Computed values

When an O atom (bonded to 1 In, 1 Ga and 1 Zn; to 2 In, 1 Ga and 1 Zn without the defect; 2.88 Å from the defect) at an O vacancy holding one H (charge -1; as H on metal; the missing O was bonded to 2 In, 1 Ga and 1 Zn; nearest metals Zn at 1.6 Å, In at 2.0 Å, In at 2.7 Å, Ga at 3.3 Å and Zn at 3.4 Å) in amorphous InGaZnO₄ with a low mass density of 5.53 g cm⁻³ is calculated with LAK on r2SCAN geometries (remark: such values missed their lab check; a learned potential made the glass; metals trap two of the electrons, and in HSE06 such forms are almost never as stable as charge +1; includes a lasting rearrangement of the glass; the sign means little, as η is near 1), the quadrupole coupling C_Q of ¹⁷O is -5.24 MHz.